Simulation summary

r²SCAN molecular dynamics predicts that the recoil ejection of Cl from the surface of H-terminated Si(100)-(2×1) (initially one H per dimer atom) with 0.8 H atoms per nm² replaced by Cl (PKA: outermost Cl with 1 Cl–Si bond to the surface, direction: outward normal, cell: 1.18 nm², temperature: 0 K) (remark: this method missed its lab check on differences between elements' cohesive energies) has a min. recoil energy required for ejection of 4.93 eV and a recoil threshold in units of the frozen-atom removal energy of 1.19.